According to r2SCAN, hexagonal CaLa4Si3O13 [P63, hexagonal] has an electronic permittivity by r2SCAN of 3.54.

According to r2SCAN, hexagonal Mg2Ti3O8 [P63mc, hexagonal] has an electronic permittivity by r2SCAN of 4.59.

At the r2SCAN level, monoclinic SiTeS [P21/c, monoclinic] shows an electronic permittivity by r2SCAN of 5.71.

At the r2SCAN level, monoclinic SrGa4O7 [C2/c, monoclinic] shows an electronic permittivity by r2SCAN of 3.12.